DFT results

Within r²SCAN, Hf4C2PS (P-6m2) is found to have a computed E_gap with SO coupling of 0.00 eV. Within r²SCAN, Pd12PtSn3 (P4/mmm, No. 123) is found to have a computed E_gap with SO coupling of 0.00 eV. Within r²SCAN, BaZnSbH (P4/nmm, No. 129) is found to have a computed E_gap with SO coupling of 0.00 eV. NbNiIr2 (P4/mmm) was studied in r²SCAN, where its computed E_gap with SO coupling equals 0.00 eV. Within r²SCAN, HfIrGa2 (Cmcm, No. 63) is found to have a computed E_gap with SO coupling of 0.00 eV. Hf2CuAl3 (R-3m, No. 166) was studied in r²SCAN, where its computed E_gap with SO coupling equals 0.00 eV. Ba4PI3 (Cmmm, No. 65) was studied in r2SCAN+rVV10, where its computed E_gap with SO coupling equals 0.00 eV. Within r2SCAN+rVV10, RaTeSe2 (Pm, No. 6) is found to have a computed E_gap with SO coupling of 0.00 eV. In7GaBi4 (C2/m) was studied in r2SCAN+rVV10, where its computed E_gap with SO coupling equals 0.00 eV. full-Heusler Co2HfSn was studied in r²SCAN, where its computed E_gap with SO coupling equals 0.00 eV. Within r2SCAN+rVV10, AgTe2 (Pa-3, No. 205) is found to have a computed E_gap with SO coupling of 0.00 eV. Within r²SCAN, La2Ir3GaSi4 (P-4m2, No. 115) is found to have a computed E_gap with SO coupling of 0.00 eV.